Calculated properties

BEEF-vdW on rev-vdW-DF2 geometries gives an ordered monolayer of the phosphonic acid C11H23O3P (R-PO(OH)2 → RPO3H* + ½ H2, R = undec-10-enyl) on bare Au(111) substrate (remark: this kind of calculation missed its lab check; without the herringbone reconstruction) a packing density with the lowest energy per molecule (out of 3.43, 3.92 and 4.58) of 3.43 molecules/nm². LAK on r²SCAN geometries gives MgZnO2:Nb (space group Pmc2₁) with Nb substituting 12.5% of Mg, [Nb_Mg] = 2.6×10²¹ cm⁻³ (ordered alloy, periodically repeated neutral dopants, lattice constants fixed at the undoped r2SCAN values, no SOC) (remark: not checked against measurements) a dopant scattering potential for electrons (rms matrix element times cell volume, between states 0.96 Å⁻¹ apart and 1.88 eV from the band edge) of 21 eV Å³. r²SCAN on r²SCAN+rVV10 geometries gives a C atom (in C2H6N; bonded to 3 H and N; one of 2 alike) of the adsorbed product of the step Ti(NMe2)4 → Ti(NMe2)3* + NMe2* on adsorbate-free Pt(111) (at a coverage of 0.94/nm²) (remark: the program warned about the relaxation's electronic state; the product may have lower forms) a Bader charge of C (ground state) of 0.34 e, a Bader charge of C (with the core hole, counting its charge) of -0.76 e, an adsorbate's gain of Bader electrons with the core hole (which overstates the charge transfer) of 0.65 and a range of the initial-state C 1s shifts over the like atoms (highest less lowest) of 0.10 eV. LAK on r²SCAN geometries gives a Zn atom (bonded to 4 O; 3.99 Å from the defect) at interstitial H (charge +1; as a hydroxyl; nearest metals Ga at 2.3 Å, Zn at 2.4 Å, Ga at 2.5 Å, Ga at 2.5 Å and Zn at 2.6 Å) in amorphous GaZnO_x (Ga/Zn = 2/1) (remark: such values missed their lab check; a learned potential made the glass) a quadrupole coupling C_Q of ⁶⁷Zn of -24.8 MHz. harmonic transition-state theory on rev-vdW-DF2 predicts that the reaction Ru(PhEt)(chd)* + O* → Ru(cyclo[CH2CHCHCHCHCH])(PhEt)* + OH* on Ru(10-11) (PhEt: ethylbenzene, chd: 1,3-cyclohexadiene) (remark: this method missed its lab check on barriers; an adsorbate's ring lies on the surface, and has nearly left its metal; a lower path, on which other bonds change too, may exist) has a log10 of the backward rate constant in s⁻¹ (300 °C, per site at unit coverages) of -29.3. PBEsol on HSE06 geometries predicts that a lead-for-gallium substitution (Pb_Ga) in wurtzite GaN (charge 0, spin 1/2, about C3v symmetry, nucleus: Ga with 4 N at 1.93 to 1.96 Å, 5.26 Å from the atom with the most spin, mean of 3 alike) (remark: the isotropic part lacks core polarization) has an isotropic ⁶⁹Ga hyperfine coupling a of -9.47 MHz and an axial ⁶⁹Ga hyperfine coupling b (A∥ = a + 2b) of 1.89 MHz. HSE06 ΔSCF on r²SCAN+rVV10 geometries predicts that a Cl atom (bonded to 2 Hf of the surface) of reacted SiCl4 (split into Cl3Si (on O) and Cl (on Hf)) on amorphous HfO2 surface with F at an areal density of 6.7 atoms/nm² (at a coverage of 0.84/nm²) (remark: its lab check passed, but had no case like this; one small patch, and a learned potential made the glass; the surface is metastable, as it has a lower form; other products may be lower) has a core-level Cl 2p3/2 binding energy (from the vacuum level of the adsorbate-free surface, calibrated to one measured line) of 203.92 eV. DD-r²SCAN gives a nickel-for-tin substitution (Ni_Sn) in tetragonal rutile SnO2 (lowest-energy configuration for each charge state) (remark: the spin is unsure; the supercell may bias an open shell's anisotropy; not checked against measurements) a lowest principal value of the elastic dipole (positive if it expands the crystal) (charge -1, Fermi level at the valence band top) of -8.0 eV, a middle principal value of the elastic dipole (positive if it expands the crystal) (charge -1, Fermi level at the valence band top) of -6.2 eV and a highest principal value of the elastic dipole (positive if it expands the crystal) (charge -1, Fermi level at the valence band top) of -5.6 eV. RPBE on r²SCAN geometries gives P_Mo in a-Mo2C (arithmetic mean over sites) (remark: not checked against measurements; a learned potential made the glass) a substitution energy (against bulk P and bulk Mo) of -0.30 eV. ωB97X-D3(BJ) predicts that gaseous RhH2(SiCl3)(CO)3 has a dipole moment of 4.82 D. ωB97M-V/SMD//B3LYP-D4 gives the aqueous cleavage of the Ge-Ge bond of GeH(GeH3)(OH)-GeH3 (a cluster model of germanium) by OH⁻ with N(CH3)4⁺ (3 further explicit waters, etchant at 1 mol/L, its parts already together, associative path) (remark: this method missed its lab check; the vibrations don't confirm a saddle) an electronic energy of the second transition state relative to the separated reactants (Ge-Ge breaks) of -6.0 kJ/mol. r2SCAN gives a Zn atom (bonded to 4 O; 3.72 Å from the defect) (the lower in shift of 2 such) at an O vacancy (charge +2; the missing O was bonded to 2 In and 2 Zn; nearest metals In at 2.3 Å, In at 2.6 Å, Zn at 2.7 Å, Zn at 3.0 Å and Zn at 3.1 Å) in a-In–Ga–Zn–O with cation ratio In:Ga:Zn = 2:1:3 (remark: not checked against measurements; a learned potential made the glass; without the cell's charged background, about 0.2 eV higher per unit of positive charge; with the core hole its sign may differ) an initial-state Zn 1s binding-energy shift (relative to its element's mean in the defect-free film) of 0.08 eV and an initial-state Zn 1s binding-energy shift (relative to the same atom without the defect) of 0.09 eV. rev-vdW-DF2 predicts that CCHCHCC adsorbed on Ir(211) precovered with 3.7 O per nm² (1.09 nm² cell) (remark: this method missed its lab check on clean surfaces) has a formation energy (against CH4(g) and H2(g)) of 6.06 eV and a change in adsorption energy from the clean surface (positive if weaker) of 1.03 eV. PBEsol at r²SCAN's lattice gives the hydrogen-vacancy pair (H_i–V_As) in zinc-blende AlAs (space group F-43m, No. 216) (charge -1, Cs symmetry, local vibrational mode: the highest of 5, mainly a stretch of Al-H) (remark: rough, as the stretch pulls hard on its neighbours) a harmonic wavenumber (64-site cell, one k-point) of 1661 cm-1. DD-RSH-CAM predicts that the phosphorus interstitial (P_i) in ordered AlSb0.125As0.875 (space group F-43m, No. 216) (chemically ordered alloy) (remark: a lower state may be missing; the guest may have taken a host atom's site; a charge may not be stable; a further charge may be stable; this method missed its lab check) has a highest stable charge of 3 e. HISS gives an antimony-for-indium substitution (Sb_In) in zinc-blende InP (net spin moment: 1 μB for charge +1, 0 μB for charge 0) (remark: such barriers missed their lab check, and real ones can be far lower) a classical capture barrier from the configuration-coordinate curves (electron capture at charge +1) of 0.02 eV, a Marcus capture barrier (electron capture at charge +1) of 0.02 eV, a classical capture barrier from the configuration-coordinate curves (hole capture at charge 0) of 2.42 eV and a Marcus capture barrier (hole capture at charge 0) of 1.70 eV.